Calculated properties

LaZn(110)/Lu2Si2O7(110) interface / r2SCAN+rVV10 / shortest distance across: 2.35 Å / interface dipole: 0.108 eV